Q: What does r2SCAN+rVV10 give for the band of the wag of NH2 bonded to Hf and Si (mixed with the twist of NH2 bonded to Hf and Si; the higher in wavenumber of 2 such; one mode per cell) at the reacting site before the step N-HfCl2(NH2)* + NH3 → N-HfCl(NH2)2* + HCl (earlier: HfCl4 binds at N-H and loses Cl as HCl, then NH3 replaces the grafted group's Cl with NH2, releasing HCl) on β-Si3N4(0001) functionalized with NH2 at 6.0/nm² and NH at 6.0/nm² (lateral cell size 1.5 nm²) (remark: not checked against measurements)?
A: The surface-normal component of the infrared intensity per cell is 19 km/mol.

Task: estimate the HSE06-D3(BJ) result for the band of the free N-H stretch of weakly hydrogen-bonded NH2 bonded to Hf and Si (one mode per cell) at the reacting site after the step N-H* + HfCl4 → N-HfCl3* + HCl on α-cristobalite SiO2(101) with 4.9 NH2 per nm² (1.6 nm² cell) (remark: not checked against measurements; one of several forms of this termination; the product may have lower forms).
Answer: surface-normal component of the infrared intensity per cell 12 km/mol

Task: estimate the DFT (PBEsol) result for the band of the skeletal bend at Mo bonded to Cl and three O (mixed with the torsion of OH bonded to Si; 2 modes per cell) at the reacting site after the step O-H* + MoO2Cl2 → O-MoO2Cl* + HCl on OH-terminated Si(111) (one OH per surface Si atom) (lateral cell size 1.2 nm²) (remark: not checked against measurements; an idealized termination; the product may have lower forms).
Answer: surface-normal component of the infrared intensity per cell 17 km/mol